Simulation summary

CaAg2Te2 in P-3m1 was studied in AFQMC on cohesion (against r²SCAN), where its AFQMC correction to E_coh equals -0.08 eV per atom. Li2SnS3 in C2/c (light: 520, lifetime: 1, gap: HSE06, bands: semilocal, shift: -0.03) was studied in AMSET (on r²SCAN's bands) (remark: with an input set by hand), where its electron mobility (μe) of the cell's absorber equals 16.0 cm²/(V s) and its μh in the photovoltaic cell equals 14.4 cm²/(V s). Within r²SCAN+rVV10, ordered CdTe0.8Se0.2 in P3m1, No. 156 is found to have a B0 of 44 GPa. cubic Ag3PO4 was studied in HSE, where its calculated minimum direct band gap equals 1.91 eV and its calculated band gap in the presence of spin-orbit coupling equals 1.76 eV. the Ti2SnO6 (001) surface in C2/m, No. 12 was studied in r²SCAN, where its surface formation energy equals 0.95 J/m². Cd2ZnS3 in Cmc21, No. 36 was studied in HSE, where its calculated minimum direct band gap equals 2.50 eV and its calculated band gap in the presence of spin-orbit coupling equals 2.48 eV. Within r²SCAN, Ba2AuIn3 in Cm, No. 8 is found to have a cell volume per atom of 31.1 A^3/atom. Within r²SCAN, CaAl2O(BO3)2 in R-3c, No. 167 is found to have a formation energy per atom of -3.07 eV per atom. Within r²SCAN+rVV10, AgSb2Te4 in R-3m is found to have a cell volume per atom of 29.9 A^3/atom. the ZrNbGa (10-12) surface in P63/mmc, No. 194 was studied in r²SCAN, where its surface formation energy equals 2.09 J/m². The (120) surface of TaVNi in Amm2 (no spin) was studied in r²SCAN, where its surface formation energy equals 2.94 J/m². Within derived from the RPA on the spins' coupling (on r²SCAN+U's orbitals), spinel MnCr2O4 is found to have an energy gain of the best antiparallel spin arrangement over parallel alignment in the random phase approximation of 27 meV per magnetic atom. Cu2MoO4 in Fddd, No. 70 was studied in r²SCAN+U, where its density ρ equals 4.19 g cm⁻³ and its E_compound − E_competing phases equals 76 meV/atom. Within r²SCAN, LaNi2GaGe in P4/nmm, No. 129 (no spin) is found to have a formation energy per atom of -0.66 eV per atom. InSiS3 in P-31m, No. 162 was studied in r²SCAN+rVV10, where its density ρ equals 3.63 g cm⁻³, its E_compound − E_competing phases equals -1 meV/atom and its energy of cohesion equals 4.07 eV per atom. TiF3 in C2/c was studied in r²SCAN+U+rVV10, where its magnetic moment per atom equals 0.25 μB per atom. Within HSE, Cu3SiO4 in C2, No. 5 is found to have a formation energy per atom of -1.32 eV per atom. Within r²SCAN, LiSc3Ga4 in I4/mmm, No. 139 is found to have a cell volume per atom of 17.9 A^3/atom. Within r²SCAN+U+rVV10, Li2Cu5Si4O14 in P-1, No. 2 is found to have an elastic shear modulus of 54 GPa and an E-modulus of 136 GPa. CuBeGaSe3 in Cc, No. 9 was studied in r²SCAN+rVV10, where its elastic shear modulus equals 38 GPa and its E-modulus equals 98 GPa. Within HSE, β-TeI is found to have a calculated minimum direct band gap of 1.62 eV. In experiments on TeI (α, P-1), the optical gap is 1.32 eV (single crystal, 300 K, allowed transition, optical absorption). Within r²SCAN, GaVO4 in Cmcm, No. 63 (no spin) is found to have a B0 of 112 GPa. GaSiAs in Imm2, No. 44 was studied in r²SCAN+rVV10, where its magnetic moment per atom equals 0.00 μB per atom. Ca2SnCl6 in P-31m, No. 162 was studied in r²SCAN+rVV10, where its formation energy per atom equals -2.24 eV per atom. Ni2TiO4 in Fd-3m, No. 227 was studied in r²SCAN+U, where its density ρ equals 5.23 g cm⁻³ and its E_compound − E_competing phases equals 3 meV/atom. the ZrIr (151) surface in Cmcm, No. 63 was studied in r²SCAN, where its work function Φ equals 3.98 eV. The (001) surface of YO(OH) in P21/m was studied in r²SCAN, where its surface formation energy equals 0.42 J/m². Ti8C3N4 in C2/m, No. 12 was studied in the RPA on formation and cohesion (on r²SCAN's orbitals) (remark: from hcp Ti), where its energy of formation from the elements within the RPA equals -1.38 eV per atom. Within r²SCAN, the Ta2CoB2 (210) surface in P4/mbm, No. 127 is found to have a work function Φ of 4.75 eV. TaMoB2 in Amm2, No. 38 was studied in r²SCAN, where its elastic shear modulus equals 210 GPa and its E-modulus equals 514 GPa. Nb2MnCo3 in P63/mmc, No. 194 was studied in PBEsol+DMFT at 600 K with a fixed double counting, paramagnetic, where its DMFT spectral gap in the paramagnetic state equals 0.0 eV, its DMFT quasiparticle mass enhancement m*/mb equals 1.84, its coefficient of the T-linear electronic heat capacity per formula unit in DMFT equals 58.2 mJ/(mol K²), its largest instantaneous local magnetic moment along one axis from DMFT equals 2.49 μB and its maximum persistent local magnetic moment along one axis in the paramagnetic state (DMFT) equals 1.50 μB. Zr2Ni3 in Cmcm, No. 63 was studied in r²SCAN, where its cell volume per atom equals 15.1 A^3/atom.